DFT results

monoclinic HfVO4 (C2/m), S atom occupying an O lattice site (site 1 of 4), 1 out of 24 by r²SCAN+D3(BJ) => calculated widest gap near the Fermi level 0.929 eV, calculated gap between filled and empty levels 0.929 eV
rhombohedral Ra2AsI(11-20) surface (R-3m), film thickness 9.8 Å by DFT-PBEsol => ionization energy 3.0 eV
CrB-type YGe (Cmcm), (100) surface, 6.4 Å film by DFT-r2SCAN => density of states within about 0.2 eV of the Fermi level 1.048 states/eV per atom
orthorhombic Ni3Al2(100) surface (Fdd2), film thickness 6.3 Å by r²SCAN+rVV10 (remark: doubtful: the cells may differ in a second way, such as a distortion that only some of them made, so their differences needn't come from the stated change) => work function 4.9 eV
tetragonal AgInTe2 (I-42d), Re atom occupying an Ag lattice site, 1 out of 10 by optB88-vdW (remark: doubtful) => net spin moment of the cell 0.248 μB, largest spin moment on one atom 0.122 μB
cubic PtCu3 (Pm-3m), Si atom occupying a Pt lattice site, 1 out of 8 by DFT-PBEsol => substitution energy -0.2 eV
orthorhombic BaAg2GeS4(001) surface (I222), film thickness 8.0 Å by DFT-r2SCAN => ionization energy 5.4 eV
tetragonal ordered Sr0.5Ca0.5Ag (P4/mmm), K atom occupying a Sr lattice site, 1 out of 8 by SevenNet-l3i5 (machine-learned potential) => substitution energy 0.9 eV
hexagonal HfAu2Al(10-10) surface (P6_3/mmc), film thickness 3.8 Å by BEEF-vdW => density of states within about 0.2 eV of the Fermi level 1.124 states/eV per atom
BaCaPb (Pnma) by DFT-r2SCAN => lattice constant a 8.951 Å, lattice constant b 5.356 Å, lattice constant c 9.744 Å, density 5.468 g/cm³, mean distance to the nearest neighbour 3.394 Å, shortest distance between two atoms 3.279 Å
tetragonal Rb2PdI6 (I4/m) by LAK (remark: doubtful) => hole mass (harmonic mean over directions) 1.025 m_e
Ga5N2P2Sb (R3m), (11-20) surface, 5.5 Å film by DFT-HSE06 (remark: doubtful: this k-mesh is coarse for a metal) => ionization energy 4.9 eV